Simulation summary

r²SCAN+rVV10 predicts that the reaction Ca-O + H2O → Ca-OH + H-O of one molecule with one Ca-O bond in amorphous phase of CaMgSi2O6 (at one 2.24 Å bond picked for a low transition state, with the attacked Ca bonded to 5 O, and the leaving O to 1 Si, 1 Mg and 1 Ca at angles of 99° and 107° to the bond, at the transition state) (remark: a learned potential made the glass; other bonds change too; the attacked bond doesn't fully break) has a q_Bader(attacked Ca) of 1.62 e, a q_Bader(leaving O) of -1.53 e, an atoms-in-molecules (AIM) net charge of the molecule's oxygen of -1.40 e and a Bader charge on the transferred H atom of 0.63 e.